DFT results

Q: What does r²SCAN give for a neutral C-on-Si antisite (site 1 of 6) in NbSi3C4 (Pm) (32-atom cell)?
A: The mean outward shift of the defect site's first shell of neighbours is -0.178 Å and the largest shift of a host atom is 0.213 Å.

Q: What does r²SCAN give for Ni substituting for Sn in Ta3Sn (Pm-3n) (1 in 8)?
A: The lattice constant a is 5.269 Å, the mean distance from the doped site to its 12 nearest neighbours is 2.878 Å and the change in volume per atom is -1.357 %.

Task: estimate the LDA result for the (100) surface of LaRhAsO (P4/nmm) (4.1 Å film).
Answer: density of states within about 0.2 eV of the Fermi level 0.874 states/eV per atom

Q: What does MS-B86bl give for the Y$_6$NiBr$_{10}$ (001) surface (P$\bar{1}$) (8.3 Å thick layer)?
A: The calculated smallest direct gap is 0.971 eV.

Task: estimate the rVV10 result for Ta$_2$NbVS$_{10}$ (Pm).
Answer: formation energy -0.79 eV per atom

Q: What does r²SCAN give for the Ba$_2$Se$_3$ (010) surface (Cmc2$_1$) (17.6 Å thick layer) (remark: doubtful: it includes the strain energy of another functional's geometry)?
A: The surface energy is 0.37 J/m².

Q: What does HSE06 give for Nb$_3$VRh$_4$In$_2$ (Amm2)?
A: The volume is 16.3 Å³ per atom.

Q: What does HSE06 give for Mn substituting for Ni in NiTa2O6 (P42/mnm) (1 in 4)?
A: The calculated widest gap near the Fermi level is 2.690 eV, the calculated gap between filled and empty levels is 2.690 eV, the net spin moment of the cell is 11 μB and the largest spin moment on one atom is 4.351 μB.

Q: What does HSE06 give for BeAg2SnSe4 (I-42m, tetragonal)?
A: The calculated widest gap near the Fermi level is 0.749 eV and the calculated gap between filled and empty levels is 0.749 eV.

Task: estimate the HSE06 result for the (311) surface of Sc3Ga (Pm-3m) (7.8 Å film).
Answer: density of states within about 0.2 eV of the Fermi level 0.920 states/eV per atom

Task: estimate the r²SCAN+rVV10 result for Al substituting for Ge in Sr3Ga3Ge2TaO14 (P321) (1 in 4).
Answer: substitution energy -0.54 eV

Q: What does r²SCAN give for As replacing Si in YSiO (R$\bar{3}$m) (1/14 substitution)?
A: The substitution energy is 0.38 eV.

Task: estimate the CHGNet 0.3.0 (machine-learned potential) result for Ca$_3$NbVO$_8$ (Cm).
Answer: highest zone-centre vibration of the computed cell 846.4 cm⁻¹

Q: What does PET-OMAD-S (machine-learned potential) give for Y2Sc3 (I4/mmm)?
A: The volume is 26.3 Å³ per atom.

Q: What does TASK give for a sheet of PH$_4$I (P4/nmm) (3L)?
A: The electron affinity is 2.57 eV.

Task: estimate the GGA-PBEsol result for a neutral Mn vacancy (site 2 of 2) in Na$_2$MnSiSe$_4$ (P$\bar{4}$) (calculated in a cell of 32 atoms).
Answer: net spin moment of the cell 5 μB and largest spin moment on one atom 4.217 μB